First-principles data

Calculations on AgBr3I3Sr in P1, No. 1 with r²SCAN (remark: doubtful: it includes the strain energy of another functional's geometry) yield an enthalpy of mixing ΔH_mix from the P-1 end members SrAgBr6 and SrAgI6 of -11.83 meV/atom.